Calculated properties

1. Pt8Te [No. 139]: DFT (r2SCAN) net spin moment 0.00 μB/atom
2. AgCrO8S2 [No. 12]: DFT (r2SCAN) net spin moment 0.00 μB/atom
3. CaHf4O32Sr23 [No. 65]: DFT (r2SCAN) net spin moment 0.00 μB/atom
4. Mg2GaPN4 [Pc]: DFT (r2SCAN) net spin moment 0.00 μB/atom
5. Al2Ca3O6 [No. 139]: DFT (r2SCAN) net spin moment 0.00 μB/atom
6. Mo4Na4O16Th [No. 88]: DFT (r2SCAN) net spin moment 0.00 μB/atom
7. AlBe4Ni [No. 216]: DFT (r2SCAN) net spin moment 0.00 μB/atom
8. half-Heusler LiMgSb: r2SCAN+rVV10 net spin moment 0.00 μB/atom